## CaSc5Zn6 [#71]
r²SCAN results
formation energy: -0.36 eV/atom

## AlInScY [#216]
r²SCAN results
plasma frequency: 3.40 eV
rms Fermi velocity: 4.91 ×10⁵ m/s
resistivity times mean free path: 24.0 ×10⁻¹⁶ Ω m²

## CdK2Sb2Sr [#26]
r²SCAN with spin–orbit coupling results
r2SCAN gap with the coupling: 0.58 eV

## Br8HgLi3Na3 [#166]
r²SCAN+rVV10 results
energy above hull: 14 meV/atom
cohesive energy: 2.90 eV/atom
density: 4.21 g/cm³
formation energy with spin-orbit coupling: -1.505 eV/atom

## GdLiPbSe3 [#12]
r²SCAN+rVV10 results
formation energy: -1.46 eV/atom

## Rb2TiSe2S [P-1]
r²SCAN+rVV10 results
electron effective mass: 13.00 m_e

## AgPtY4 [#216]
r²SCAN results
nearest neighbours (Y–Pt): 2.83 Å
nearest neighbours (Ag–Ag): 3.14 Å
nearest neighbours (Y–Ag): 3.24 Å

## C22H12S2 [P1]
r²SCAN with spin–orbit coupling results
valence spin splitting: 0.00 meV
conduction spin splitting: 0.00 meV